Relaxed structures from a DFT study of these cases, among others:
- the reaction 1/2 H2(g) → H(surface) on initially bare β-Si3N4(10-10), after adsorbing 1.5 H per nm²
- the reaction H(g) → H(surface) on initially bare β-Si3N4(10-10), after adsorbing 1.5 H per nm²
- the reaction 1/2 H2(g) → H(surface) on initially bare β-Si3N4(10-10), after adsorbing 3.0 H per nm²
- the reaction H(g) → H(surface) on initially bare β-Si3N4(10-10), after adsorbing 3.0 H per nm²
- the removal of one surface atom as NH3(g) on initially bare β-Si3N4(10-10), after adsorbing 3.0 H per nm²
- the reaction 1/2 H2(g) → H(surface) on initially bare β-Si3N4(10-10), after adsorbing 4.5 H per nm²
- the reaction H(g) → H(surface) on initially bare β-Si3N4(10-10), after adsorbing 4.5 H per nm²
- the removal of one surface atom as NH3(g) on initially bare β-Si3N4(10-10), after adsorbing 4.5 H per nm²

They can include metastable forms and reference structures, such as a clean host or a free molecule. Learned potentials proposed many of the starting structures, and made any amorphous part.

The surface at one coverage (H14N48Si36), relaxed in r2SCAN+rVV10 with the first 48 atoms held:
98
Lattice="11.5584 0 0 -1.5723 11.451 0 0 0 26" pbc="T T F"
H 10.957 0.417 2
H 8.768 2.325 2
H 6.58 4.234 2
H 4.391 6.142 2
H 2.203 8.051 2
H 0.014 9.96 2
H 4.838 0.961 3.159
H 2.649 2.869 3.159
H 0.461 4.778 3.159
H 9.831 6.686 3.159
H 7.642 8.595 3.159
H 5.454 10.504 3.159
Si 10.872 0.317 3.477
Si 8.683 2.225 3.477
Si 6.495 4.134 3.477
Si 4.306 6.042 3.477
Si 2.118 7.951 3.477
Si -0.071 9.859 3.477
N 5.232 0.477 3.955
N 9.247 0.663 3.975
N 3.044 2.386 3.955
N 7.058 2.571 3.975
N 0.855 4.294 3.955
N 4.87 4.48 3.975
N 10.225 6.203 3.955
N 2.681 6.388 3.975
N 8.037 8.111 3.955
N 0.493 8.297 3.975
N 5.848 10.02 3.955
N 9.863 10.205 3.975
N 0.355 1.511 4.179
N 9.725 3.42 4.179
N 7.536 5.328 4.179
N 5.348 7.237 4.179
N 3.159 9.145 4.179
N 0.971 11.054 4.179
Si 1.998 1.187 4.629
Si -0.191 3.095 4.629
Si 9.18 5.003 4.629
Si 6.991 6.912 4.629
Si 4.803 8.82 4.629
Si 2.614 10.729 4.629
Si 6.138 1.516 4.997
Si 3.95 3.425 4.997
Si 1.761 5.333 4.997
Si -0.427 7.242 4.997
Si 8.943 9.15 4.997
Si 6.754 11.059 4.997
N 7.273 0.611 5.922
N 5.063 2.508 5.921
N 2.888 4.411 5.908
N 0.695 6.34 5.92
N 10.069 8.234 5.92
N 7.881 10.164 5.905
N 7.18 7.077 6.346
N -0.071 3.228 6.366
N 9.259 5.07 6.388
N 2.76 10.855 6.356
N 1.941 1.104 6.476
N 4.796 8.766 6.451
Si 10.582 4.375 7.349
Si 8.302 6.221 7.315
Si 3.453 0.522 7.393
Si 1.174 2.53 7.402
Si 6.235 8.119 7.409
Si 3.987 10.105 7.377
Si 10.202 8.413 7.626
Si 7.337 0.688 7.68
Si 5.146 2.653 7.689
Si 3.037 4.543 7.668
Si 0.819 6.409 7.67
Si 7.995 10.247 7.65
Si -0.681 11.355 7.797
N 2.559 6.241 7.921
Si 3.695 7.466 7.878
N 9.763 10.089 7.883
N 9.065 0.449 8.043
N 6.884 2.37 8.02
N 4.723 4.303 8.048
Si 7.946 3.61 8.148
N 0.303 8.077 8.075
N 0.19 1.346 8.347
Si 10.132 1.66 8.265
N 9.566 3.22 8.335
N 5.23 7.01 8.334
N 9.242 7.218 8.331
N 2.991 8.945 8.328
Si 1.384 9.286 8.31
N 0.841 10.84 8.337
N 4.215 1.521 8.387
N 2.027 3.48 8.372
N 7.379 5.149 8.367
N -0.21 5.365 8.386
N 7.124 9.087 8.358
N 4.859 11.005 8.388
Si 5.705 5.438 8.854
H 9.747 6.673 9.029
H 5.653 5.32 10.321

The surface at one coverage (H16N48Si36), relaxed in r2SCAN+rVV10 with the first 48 atoms held:
100
Lattice="11.5584 0 0 -1.5723 11.451 0 0 0 26" pbc="T T F"
H 10.957 0.417 2
H 8.768 2.325 2
H 6.58 4.234 2
H 4.391 6.142 2
H 2.203 8.051 2
H 0.014 9.96 2
H 4.838 0.961 3.159
H 2.649 2.869 3.159
H 0.461 4.778 3.159
H 9.831 6.686 3.159
H 7.642 8.595 3.159
H 5.454 10.504 3.159
Si 10.872 0.317 3.477
Si 8.683 2.225 3.477
Si 6.495 4.134 3.477
Si 4.306 6.042 3.477
Si 2.118 7.951 3.477
Si -0.071 9.859 3.477
N 5.232 0.477 3.955
N 9.247 0.663 3.975
N 3.044 2.386 3.955
N 7.058 2.571 3.975
N 0.855 4.294 3.955
N 4.87 4.48 3.975
N 10.225 6.203 3.955
N 2.681 6.388 3.975
N 8.037 8.111 3.955
N 0.493 8.297 3.975
N 5.848 10.02 3.955
N 9.863 10.205 3.975
N 0.355 1.511 4.179
N 9.725 3.42 4.179
N 7.536 5.328 4.179
N 5.348 7.237 4.179
N 3.159 9.145 4.179
N 0.971 11.054 4.179
Si 1.998 1.187 4.629
Si -0.191 3.095 4.629
Si 9.18 5.003 4.629
Si 6.991 6.912 4.629
Si 4.803 8.82 4.629
Si 2.614 10.729 4.629
Si 6.138 1.516 4.997
Si 3.95 3.425 4.997
Si 1.761 5.333 4.997
Si -0.427 7.242 4.997
Si 8.943 9.15 4.997
Si 6.754 11.059 4.997
N 7.275 0.622 5.931
N 5.092 2.531 5.931
N 2.873 4.408 5.941
N 0.695 6.322 5.939
N 10.056 8.234 5.939
N 7.869 10.137 5.941
N 2.141 1.327 6.346
N 4.948 8.956 6.346
N -0.141 3.124 6.385
N 9.278 5.092 6.368
N 7.037 6.942 6.386
N 2.677 10.775 6.383
Si 1.128 2.317 7.303
Si 10.532 4.338 7.34
Si 8.359 6.234 7.34
Si 6.064 8.091 7.304
Si 3.309 0.479 7.36
Si 3.946 10.002 7.359
Si 7.286 0.612 7.689
Si 5.09 2.53 7.688
Si 2.959 4.55 7.667
Si 0.769 6.373 7.711
Si 10.11 8.307 7.711
Si 8.005 10.23 7.667
N 9.026 0.401 8.061
Si 10.126 1.619 8.129
N 6.807 2.279 8.096
N 4.643 4.223 8.06
Si 5.713 5.466 8.128
N 2.46 6.125 8.137
N 0.262 8.029 8.076
Si 1.352 9.266 8.112
N 9.635 9.948 8.137
Si 7.881 3.498 8.208
N 0.166 1.244 8.33
N 9.505 3.163 8.295
N 1.942 3.379 8.342
N 7.328 5.061 8.295
N 5.125 6.999 8.331
N 2.947 8.85 8.276
N 6.999 9.049 8.341
N 0.724 10.789 8.276
N 4.103 1.462 8.381
N -0.177 5.226 8.392
N 9.115 7.202 8.393
N 4.806 10.926 8.381
Si 3.472 7.309 8.842
Si -0.876 11.1 8.841
H 1.308 3.797 9.023
H 7.509 8.48 9.017
H 3.444 7.258 10.315
H -0.918 11.061 10.314

The surface at one coverage (H18N48Si36), relaxed in r2SCAN+rVV10 with the first 48 atoms held:
102
Lattice="11.5584 0 0 -1.5723 11.451 0 0 0 26" pbc="T T F"
H 10.957 0.417 2
H 8.768 2.325 2
H 6.58 4.234 2
H 4.391 6.142 2
H 2.203 8.051 2
H 0.014 9.96 2
H 4.838 0.961 3.159
H 2.649 2.869 3.159
H 0.461 4.778 3.159
H 9.831 6.686 3.159
H 7.642 8.595 3.159
H 5.454 10.504 3.159
Si 10.872 0.317 3.477
Si 8.683 2.225 3.477
Si 6.495 4.134 3.477
Si 4.306 6.042 3.477
Si 2.118 7.951 3.477
Si -0.071 9.859 3.477
N 5.232 0.477 3.955
N 9.247 0.663 3.975
N 3.044 2.386 3.955
N 7.058 2.571 3.975
N 0.855 4.294 3.955
N 4.87 4.48 3.975
N 10.225 6.203 3.955
N 2.681 6.388 3.975
N 8.037 8.111 3.955
N 0.493 8.297 3.975
N 5.848 10.02 3.955
N 9.863 10.205 3.975
N 0.355 1.511 4.179
N 9.725 3.42 4.179
N 7.536 5.328 4.179
N 5.348 7.237 4.179
N 3.159 9.145 4.179
N 0.971 11.054 4.179
Si 1.998 1.187 4.629
Si -0.191 3.095 4.629
Si 9.18 5.003 4.629
Si 6.991 6.912 4.629
Si 4.803 8.82 4.629
Si 2.614 10.729 4.629
Si 6.138 1.516 4.997
Si 3.95 3.425 4.997
Si 1.761 5.333 4.997
Si -0.427 7.242 4.997
Si 8.943 9.15 4.997
Si 6.754 11.059 4.997
N 7.253 0.594 5.944
N 5.075 2.521 5.938
N 2.876 4.411 5.944
N 0.698 6.338 5.938
N 10.057 8.228 5.944
N 7.88 10.155 5.938
N -0.039 3.231 6.348
N 7.142 7.048 6.348
N 2.765 10.865 6.348
N 2.055 1.213 6.379
N 9.237 5.03 6.379
N 4.86 8.847 6.379
Si 1.073 2.337 7.295
Si 8.254 6.154 7.295
Si 3.877 9.971 7.295
Si 3.338 0.444 7.357
Si 10.519 4.261 7.357
Si 6.142 8.078 7.357
Si 7.376 0.681 7.671
Si 5.092 2.559 7.706
Si 2.999 4.498 7.671
Si 0.715 6.376 7.706
Si 10.181 8.315 7.671
Si 7.896 10.193 7.706
N 9.007 0.377 8.149
N 6.819 2.294 8.082
Si 7.917 3.523 8.131
N 4.63 4.194 8.149
N 2.442 6.111 8.082
Si 3.54 7.34 8.131
N 0.253 8.011 8.149
N 9.623 9.928 8.082
Si -0.837 11.157 8.13
N 0.122 1.242 8.3
N 9.513 3.108 8.277
N 1.985 3.315 8.337
N 7.303 5.059 8.3
N 5.136 6.925 8.277
N 9.166 7.133 8.337
N 2.926 8.876 8.3
N 0.76 10.742 8.277
N 4.789 10.95 8.337
N 4.129 1.43 8.383
N -0.248 5.247 8.383
N 6.934 9.064 8.383
Si 10.043 1.551 8.829
Si 5.666 5.368 8.829
Si 1.289 9.185 8.829
H 2.465 2.768 9.048
H 9.646 6.584 9.048
H 5.269 10.401 9.048
H 10.025 1.513 10.303
H 5.648 5.33 10.303
H 1.271 9.147 10.303

The surface at one coverage (H20N48Si36), relaxed in r2SCAN+rVV10 with the first 48 atoms held:
104
Lattice="11.5584 0 0 -1.5723 11.451 0 0 0 26" pbc="T T F"
H 10.957 0.417 2
H 8.768 2.325 2
H 6.58 4.234 2
H 4.391 6.142 2
H 2.203 8.051 2
H 0.014 9.96 2
H 4.838 0.961 3.159
H 2.649 2.869 3.159
H 0.461 4.778 3.159
H 9.831 6.686 3.159
H 7.642 8.595 3.159
H 5.454 10.504 3.159
Si 10.872 0.317 3.477
Si 8.683 2.225 3.477
Si 6.495 4.134 3.477
Si 4.306 6.042 3.477
Si 2.118 7.951 3.477
Si -0.071 9.859 3.477
N 5.232 0.477 3.955
N 9.247 0.663 3.975
N 3.044 2.386 3.955
N 7.058 2.571 3.975
N 0.855 4.294 3.955
N 4.87 4.48 3.975
N 10.225 6.203 3.955
N 2.681 6.388 3.975
N 8.037 8.111 3.955
N 0.493 8.297 3.975
N 5.848 10.02 3.955
N 9.863 10.205 3.975
N 0.355 1.511 4.179
N 9.725 3.42 4.179
N 7.536 5.328 4.179
N 5.348 7.237 4.179
N 3.159 9.145 4.179
N 0.971 11.054 4.179
Si 1.998 1.187 4.629
Si -0.191 3.095 4.629
Si 9.18 5.003 4.629
Si 6.991 6.912 4.629
Si 4.803 8.82 4.629
Si 2.614 10.729 4.629
Si 6.138 1.516 4.997
Si 3.95 3.425 4.997
Si 1.761 5.333 4.997
Si -0.427 7.242 4.997
Si 8.943 9.15 4.997
Si 6.754 11.059 4.997
N 7.249 0.598 5.947
N 5.067 2.501 5.943
N 2.887 4.425 5.944
N 0.684 6.324 5.947
N 10.061 8.226 5.943
N 7.88 10.151 5.944
N 2.115 1.285 6.35
N 7.108 7.01 6.35
N -0.125 3.139 6.373
N 9.314 5.135 6.357
N 4.868 8.864 6.373
N 2.748 10.86 6.357
Si 3.227 0.374 7.31
Si 1.141 2.344 7.347
Si 10.444 4.243 7.297
Si 8.22 6.1 7.31
Si 6.134 8.069 7.347
Si 3.879 9.968 7.297
Si 7.33 0.712 7.677
Si 5.176 2.63 7.668
Si 2.944 4.424 7.712
Si 0.765 6.438 7.677
Si 10.169 8.355 7.668
Si 7.937 10.15 7.712
N 8.995 0.373 8.117
N 6.823 2.3 8.13
N 4.626 4.192 8.15
N 2.43 6.099 8.117
N 0.258 8.026 8.13
N 9.619 9.917 8.149
Si 10.097 1.601 8.165
Si 3.531 7.327 8.165
N 0.134 1.204 8.279
N 4.168 1.405 8.282
N 9.493 3.145 8.295
N 5.127 6.929 8.28
N 9.16 7.131 8.283
N 2.927 8.871 8.296
N 1.92 3.338 8.387
N 7.311 5.049 8.361
N -0.201 5.213 8.355
N 6.913 9.063 8.387
N 0.746 10.775 8.362
N 4.791 10.94 8.354
Si 7.862 3.48 8.83
Si 5.669 5.374 8.826
Si 1.297 9.205 8.83
Si -0.897 11.1 8.825
H 0.375 4.605 8.946
H 5.366 10.332 8.947
H 3.899 1.48 9.253
H 8.89 7.208 9.253
H 7.839 3.365 10.304
H 5.589 5.338 10.303
H 1.273 9.09 10.304
H -0.976 11.064 10.303

The surface at one coverage (H24N48Si36), relaxed in r2SCAN+rVV10 with the first 48 atoms held:
108
Lattice="11.5584 0 0 -1.5723 11.451 0 0 0 26" pbc="T T F"
H 10.957 0.417 2
H 8.768 2.325 2
H 6.58 4.234 2
H 4.391 6.142 2
H 2.203 8.051 2
H 0.014 9.96 2
H 4.838 0.961 3.159
H 2.649 2.869 3.159
H 0.461 4.778 3.159
H 9.831 6.686 3.159
H 7.642 8.595 3.159
H 5.454 10.504 3.159
Si 10.872 0.317 3.477
Si 8.683 2.225 3.477
Si 6.495 4.134 3.477
Si 4.306 6.042 3.477
Si 2.118 7.951 3.477
Si -0.071 9.859 3.477
N 5.232 0.477 3.955
N 9.247 0.663 3.975
N 3.044 2.386 3.955
N 7.058 2.571 3.975
N 0.855 4.294 3.955
N 4.87 4.48 3.975
N 10.225 6.203 3.955
N 2.681 6.388 3.975
N 8.037 8.111 3.955
N 0.493 8.297 3.975
N 5.848 10.02 3.955
N 9.863 10.205 3.975
N 0.355 1.511 4.179
N 9.725 3.42 4.179
N 7.536 5.328 4.179
N 5.348 7.237 4.179
N 3.159 9.145 4.179
N 0.971 11.054 4.179
Si 1.998 1.187 4.629
Si -0.191 3.095 4.629
Si 9.18 5.003 4.629
Si 6.991 6.912 4.629
Si 4.803 8.82 4.629
Si 2.614 10.729 4.629
Si 6.138 1.516 4.997
Si 3.95 3.425 4.997
Si 1.761 5.333 4.997
Si -0.427 7.242 4.997
Si 8.943 9.15 4.997
Si 6.754 11.059 4.997
N 7.252 0.598 5.947
N 5.064 2.507 5.947
N 2.875 4.415 5.947
N 0.687 6.324 5.947
N 10.057 8.232 5.947
N 7.868 10.141 5.947
N 2.118 1.275 6.356
N -0.071 3.184 6.356
N 9.299 5.092 6.356
N 7.111 7.001 6.356
N 4.922 8.909 6.356
N 2.734 10.818 6.356
Si 3.243 0.364 7.308
Si 1.055 2.272 7.308
Si 10.425 4.181 7.308
Si 8.236 6.089 7.308
Si 6.048 7.998 7.308
Si 3.86 9.906 7.308
Si 7.383 0.73 7.672
Si 5.195 2.639 7.672
Si 3.006 4.547 7.672
Si 0.818 6.456 7.672
Si 10.188 8.364 7.672
Si 7.999 10.273 7.672
N 9.022 0.401 8.147
N 6.834 2.309 8.147
N 4.646 4.218 8.147
N 2.457 6.126 8.147
N 0.269 8.035 8.147
N 9.639 9.943 8.147
N 4.148 1.435 8.293
N 1.96 3.343 8.293
N -0.229 5.252 8.293
N 9.141 7.16 8.293
N 6.953 9.069 8.293
N 4.764 10.977 8.293
N 0.155 1.243 8.377
N 9.525 3.151 8.377
N 7.336 5.06 8.377
N 5.148 6.968 8.377
N 2.959 8.877 8.377
N 0.771 10.785 8.377
Si 10.08 1.583 8.844
Si 7.891 3.491 8.844
Si 5.703 5.399 8.844
Si 3.514 7.308 8.844
Si 1.326 9.216 8.844
Si -0.863 11.125 8.844
H 4.371 1.081 9.213
H 2.183 2.99 9.213
H -0.006 4.898 9.213
H 9.364 6.807 9.213
H 7.176 8.715 9.213
H 4.988 10.624 9.213
H 9.989 1.468 10.321
H 7.801 3.376 10.321
H 5.612 5.285 10.321
H 3.424 7.193 10.321
H 1.235 9.102 10.321
H -0.953 11.01 10.321

The surface at one coverage (H30N48Si36), relaxed in r2SCAN+rVV10 with the first 48 atoms held:
114
Lattice="11.5584 0 0 -1.5723 11.451 0 0 0 26" pbc="T T F"
H 10.957 0.417 2
H 8.768 2.325 2
H 6.58 4.234 2
H 4.391 6.142 2
H 2.203 8.051 2
H 0.014 9.96 2
H 4.838 0.961 3.159
H 2.649 2.869 3.159
H 0.461 4.778 3.159
H 9.831 6.686 3.159
H 7.642 8.595 3.159
H 5.454 10.504 3.159
Si 10.872 0.317 3.477
Si 8.683 2.225 3.477
Si 6.495 4.134 3.477
Si 4.306 6.042 3.477
Si 2.118 7.951 3.477
Si -0.071 9.859 3.477
N 5.232 0.477 3.955
N 9.247 0.663 3.975
N 3.044 2.386 3.955
N 7.058 2.571 3.975
N 0.855 4.294 3.955
N 4.87 4.48 3.975
N 10.225 6.203 3.955
N 2.681 6.388 3.975
N 8.037 8.111 3.955
N 0.493 8.297 3.975
N 5.848 10.02 3.955
N 9.863 10.205 3.975
N 0.355 1.511 4.179
N 9.725 3.42 4.179
N 7.536 5.328 4.179
N 5.348 7.237 4.179
N 3.159 9.145 4.179
N 0.971 11.054 4.179
Si 1.998 1.187 4.629
Si -0.191 3.095 4.629
Si 9.18 5.003 4.629
Si 6.991 6.912 4.629
Si 4.803 8.82 4.629
Si 2.614 10.729 4.629
Si 6.138 1.516 4.997
Si 3.95 3.425 4.997
Si 1.761 5.333 4.997
Si -0.427 7.242 4.997
Si 8.943 9.15 4.997
Si 6.754 11.059 4.997
N 7.245 0.593 5.925
N 5.08 2.513 5.929
N 2.884 4.411 5.938
N 0.704 6.329 5.939
N 10.06 8.235 5.941
N 7.864 10.123 5.929
N 2.063 1.258 6.386
N -0.086 3.215 6.363
N 9.284 5.103 6.363
N 7.101 7.014 6.361
N 4.899 8.916 6.364
N 2.681 10.827 6.4
Si 1.059 2.327 7.328
Si 10.449 4.254 7.321
Si 8.248 6.127 7.322
Si 6.047 8.014 7.323
Si 3.887 9.954 7.329
Si 3.24 0.423 7.382
Si 7.405 0.781 7.637
Si 5.259 2.69 7.64
Si 3.056 4.595 7.649
Si 8.006 10.284 7.643
H 9.67 1.103 7.687
Si 0.872 6.516 7.66
Si 10.223 8.416 7.662
N 9.025 0.406 8.055
N 6.917 2.385 8.069
N 4.699 4.259 8.11
N 2.525 6.184 8.098
N 0.275 8.055 8.149
H 0.947 8.819 8.126
N 9.681 10.029 8.069
N 4.205 1.515 8.303
N 2.024 3.385 8.282
N -0.154 5.304 8.274
N 9.18 7.207 8.276
N 6.972 9.095 8.284
N 4.789 11.063 8.268
N 7.384 5.106 8.433
N 5.201 6.978 8.426
N 0.145 1.423 8.511
N 9.617 3.31 8.534
N 3.165 8.924 8.511
N 0.761 11.1 8.686
Si 7.943 3.525 8.876
Si 5.746 5.413 8.867
Si 3.568 7.313 8.886
Si -0.965 11.249 8.877
H 3.648 1.938 9.038
H 1.699 3.514 9.231
H -0.416 5.363 9.247
H 9.046 7.141 9.275
H 6.858 9.017 9.283
H 4.619 11.058 9.262
H 2.905 9.421 9.355
Si 10.649 2.34 9.555
H 7.771 3.355 10.34
H 5.615 5.255 10.337
H 2.879 10.978 10.34
H -1.186 11.095 10.342
Si 1.402 11.102 10.318
H -0.075 3.245 10.398
H 3.433 7.159 10.357
H 9.878 1.481 10.471
H 2.65 0.906 11.048
H 0.876 9.939 11.071

The surface at one coverage (H30N48Si36), relaxed in r2SCAN+rVV10 with the first 48 atoms held:
114
Lattice="11.5584 0 0 -1.5723 11.451 0 0 0 26" pbc="T T F"
H 10.957 0.417 2
H 8.768 2.325 2
H 6.58 4.234 2
H 4.391 6.142 2
H 2.203 8.051 2
H 0.014 9.96 2
H 4.838 0.961 3.159
H 2.649 2.869 3.159
H 0.461 4.778 3.159
H 9.831 6.686 3.159
H 7.642 8.595 3.159
H 5.454 10.504 3.159
Si 10.872 0.317 3.477
Si 8.683 2.225 3.477
Si 6.495 4.134 3.477
Si 4.306 6.042 3.477
Si 2.118 7.951 3.477
Si -0.071 9.859 3.477
N 5.232 0.477 3.955
N 9.247 0.663 3.975
N 3.044 2.386 3.955
N 7.058 2.571 3.975
N 0.855 4.294 3.955
N 4.87 4.48 3.975
N 10.225 6.203 3.955
N 2.681 6.388 3.975
N 8.037 8.111 3.955
N 0.493 8.297 3.975
N 5.848 10.02 3.955
N 9.863 10.205 3.975
N 0.355 1.511 4.179
N 9.725 3.42 4.179
N 7.536 5.328 4.179
N 5.348 7.237 4.179
N 3.159 9.145 4.179
N 0.971 11.054 4.179
Si 1.998 1.187 4.629
Si -0.191 3.095 4.629
Si 9.18 5.003 4.629
Si 6.991 6.912 4.629
Si 4.803 8.82 4.629
Si 2.614 10.729 4.629
Si 6.138 1.516 4.997
Si 3.95 3.425 4.997
Si 1.761 5.333 4.997
Si -0.427 7.242 4.997
Si 8.943 9.15 4.997
Si 6.754 11.059 4.997
N 7.254 0.595 5.937
N 0.696 6.319 5.945
N 10.06 8.225 5.942
N 5.07 2.512 5.954
N 2.862 4.393 5.954
N 7.87 10.137 5.951
N 2.105 1.269 6.359
N -0.095 3.205 6.366
N 9.232 5.11 6.37
H 4.466 6.276 6.355
N 6.979 6.922 6.358
N 4.84 8.844 6.36
N 2.731 10.805 6.369
Si 5.366 7.288 6.906
Si 3.247 0.364 7.321
Si 1.044 2.275 7.309
Si 10.383 4.202 7.312
Si 8.162 6.122 7.342
Si 3.883 9.916 7.326
Si 7.427 0.757 7.652
Si 5.213 2.657 7.682
Si 3.009 4.524 7.677
Si 0.782 6.456 7.666
Si 10.184 8.381 7.67
Si 8.023 10.299 7.675
N 9.065 0.448 8.109
N 6.855 2.324 8.139
N 0.286 8.05 8.14
N 9.672 9.973 8.125
N 4.656 4.24 8.196
N 2.39 6.059 8.169
N 4.203 1.414 8.28
N 1.996 3.292 8.29
N -0.295 5.287 8.297
N 9.056 7.251 8.268
H 7.16 9.315 8.348
N 4.907 10.929 8.254
N 0.164 1.266 8.408
N 9.515 3.18 8.412
N 0.791 10.794 8.417
N 7.314 5.087 8.471
N 3.049 8.99 8.549
N 5.252 7.064 8.628
Si 10.09 1.612 8.858
Si 7.884 3.507 8.877
Si 1.358 9.211 8.879
Si -0.849 11.14 8.857
Si 5.685 5.415 8.986
H -0.719 5.479 9.194
H 2.425 6.118 9.186
H 8.763 7.347 9.248
H 4.006 1.401 9.271
H 1.763 3.3 9.272
H 4.746 10.903 9.251
Si 4.127 8.035 9.541
H 9.978 1.474 10.332
H -0.963 11.015 10.333
H 7.779 3.347 10.35
H 4.918 8.956 10.406
H 1.21 9.068 10.351
H 5.577 5.244 10.458
H 3.349 7.19 10.486
H 7.097 8.241 10.563
N 7.882 7.756 10.988
H 7.496 6.986 11.521
H 8.301 8.398 11.65
